Computed values

r2SCAN meta-GGA gives Fr2Mg2(SO4)3(111) surface (P2_13, No. 198) a surface energy of 0.5 J/m².
r2SCAN meta-GGA predicts that RuNbO5 (P-1, No. 2) has a bulk modulus of 144 GPa.
r2SCAN0 gives La2Si3O9 (P6_3/m, No. 176) an electronic permittivity of 2.76, a lowest optical vibration at Γ of 72 cm⁻¹ and a highest vibration at Γ, with the longitudinal shift of 1125 cm⁻¹.
DFT (PBEsol) gives LiSc2Zn4Al(100) surface (P4/mmm, No. 123) a surface energy of 1.3 J/m².